Simulation summary

Formula  System  Theory  Electron work function [eV]
Bi2Te3-type In2Te3  2D sheet, 3L  DFT (LDA)  5.5